Crystal & Space group & Method & Result \\
\hline
Y₅AuTe₄ & #87 & r2SCAN+rVV10 & average Bader volume of Y 16.8 Å³; average Bader volume of Au 40.2 Å³; average Bader volume of Te 40.3 Å³ \\
Cu3Co3S8 & R-3m & DFT (r2SCAN) & average Bader volume of Cu 12.1 Å³; average Bader volume of Co 9.0 Å³; average Bader volume of S 18.9 Å³ \\
tetragonal RbMg$_{2}$TlBi$_{2}$ & P4mm, #99 & r2SCAN+rVV10 & average Bader volume of Rb 30.4 Å³; average Bader volume of Mg 8.3 Å³; average Bader volume of Tl 39.3 Å³; average Bader volume of Bi 56.7 Å³ \\
triclinic C$_{12}$H$_{12}$F$_{4}$O$_{8}$Zn & P$\bar{1}$, #2 & r2SCAN+rVV10 & average Bader volume of Zn 8.9 Å³; average Bader volume of H 4.7 Å³; average Bader volume of C 7.6 Å³; average Bader volume of O 14.9 Å³; average Bader volume of F 15.0 Å³ \\
Mg2Co12P7 & P-6 & DFT (r2SCAN) & average Bader volume of Mg 5.3 Å³; average Bader volume of Co 10.4 Å³; average Bader volume of P 14.3 Å³ \\
hexagonal LaCo$_{2}$ & P6/mmm, #191 & DFT (r2SCAN) & average Bader volume of La 22.2 Å³; average Bader volume of Co 18.5 Å³ \\
orthorhombic Sc$_{3}$Se & Cmcm, #63 & DFT (r2SCAN) & average Bader volume of Sc 19.1 Å³; average Bader volume of Se 27.9 Å³ \\
monoclinic Mg$_{3}$Zn$_{3}$Ga & C2/m, #12 & DFT (r2SCAN) & average Bader volume of Mg 7.0 Å³; average Bader volume of Zn 25.6 Å³; average Bader volume of Ga 25.8 Å³ \\
trigonal LiAg$_{4}$Cl$_{5}$ & P3m1, #156 & r2SCAN+rVV10 & average Bader volume of Li 3.7 Å³; average Bader volume of Ag 23.3 Å³; average Bader volume of Cl 29.3 Å³ \\
trigonal In$_{2}$AlF$_{9}$ & P321, #150 & DFT (r2SCAN) & average Bader volume of In 11.0 Å³; average Bader volume of Al 3.0 Å³; average Bader volume of F 15.9 Å³ \\
hexagonal YbAuSb & P6$_{3}$mc, #186 & DFT (r2SCAN) & average Bader volume of Yb 16.9 Å³; average Bader volume of Au 26.6 Å³; average Bader volume of Sb 28.8 Å³ \\
Ti3Ni2Pd2As4 & Pm & DFT (r2SCAN) & average Bader volume of Ti 10.3 Å³; average Bader volume of Ni 12.3 Å³; average Bader volume of Pd 17.8 Å³; average Bader volume of As 20.1 Å³ \\
KTlBeI4 & P21/m & r2SCAN+rVV10 & average Bader volume of K 22.4 Å³; average Bader volume of Tl 34.0 Å³; average Bader volume of Be 2.7 Å³; average Bader volume of I 50.0 Å³ \\
orthorhombic Sr$_{5}$LaZn$_{6}$ & Cmmm, #65 & DFT (r2SCAN) & average Bader volume of Sr 21.8 Å³; average Bader volume of La 27.2 Å³; average Bader volume of Zn 34.7 Å³ \\
Zr$_{2}$InC MAX phase & - & DFT (r2SCAN) & average Bader volume of Zr 14.6 Å³; average Bader volume of In 29.3 Å³; average Bader volume of C 15.0 Å³ \\
TbCo₃B₂ & #191 & DFT (r2SCAN) & average Bader volume of Tb 14.3 Å³; average Bader volume of Co 11.1 Å³; average Bader volume of B 8.4 Å³ \\
orthorhombic BaCoO$_{2}$Br & Cmcm, #63 & r2SCAN+U & average Bader volume of Ba 25.7 Å³; average Bader volume of Co 12.3 Å³; average Bader volume of O 15.5 Å³; average Bader volume of Br 41.1 Å³ \\
hexagonal Rb$_{6}$ZnO$_{4}$ & P6$_{3}$mc, #186 & DFT (r2SCAN) & average Bader volume of Rb 24.7 Å³; average Bader volume of Zn 11.2 Å³; average Bader volume of O 18.2 Å³ \\
cubic LiRa$_{2}$ReO$_{6}$ & Fm$\bar{3}$m, #225 & DFT (r2SCAN) & average Bader volume of Li 3.5 Å³; average Bader volume of Ra 24.4 Å³; average Bader volume of Re 8.4 Å³; average Bader volume of O 13.6 Å³ \\
PaIrAl & P-62m & DFT (r2SCAN) & average Bader volume of Pa 20.1 Å³; average Bader volume of Ir 29.0 Å³; average Bader volume of Al 8.6 Å³ \\
monoclinic La$_{2}$NI$_{3}$ & C2/m, #12 & r2SCAN+rVV10 & average Bader volume of La 22.3 Å³; average Bader volume of N 19.4 Å³; average Bader volume of I 46.0 Å³ \\
AgInO(SO4) & C2/c & DFT (r2SCAN) & average Bader volume of Ag 19.6 Å³; average Bader volume of In 12.2 Å³; average Bader volume of S 3.5 Å³; average Bader volume of O 14.2 Å³ \\
trigonal TiTaP$_{2}$ & P$\bar{3}$m1, #164 & DFT (r2SCAN) & average Bader volume of Ti 9.7 Å³; average Bader volume of Ta 13.4 Å³; average Bader volume of P 19.9 Å³ \\
tetragonal Ba$_{3}$O(CO$_{4}$) & I4/mcm, #140 & DFT (r2SCAN) & average Bader volume of Ba 22.6 Å³; average Bader volume of C 2.6 Å³; average Bader volume of O 13.7 Å³ \\